Computed values

compound, space group, case, method, remark, result
trigonal TaVC, #156, -, optB88-vdW, -, density of states within about 0.2 eV of the Fermi energy 0.383 states/eV per atom; average Fermi velocity 2.599 10⁵ m/s
AgAlOSe, Pmm2, at 2 GPa, PBE+D3(BJ), doubtful, density of states within about 0.2 eV of the Fermi energy 0.308 states/eV per atom
hexagonal Mn2IrCoGe2, #187, -, DFT (PBEsol), -, density of states within about 0.2 eV of the Fermi energy 0.714 states/eV per atom; spin polarization ratio near the Fermi energy -3.90 %; maximum atom-resolved spin moment 2.637 μ_B
Ca2MnVO6, P4/mmm, -, DFT (PBEsol), -, density of states within about 0.2 eV of the Fermi energy 0.196 states/eV per atom; spin polarization ratio near the Fermi energy -27.97 %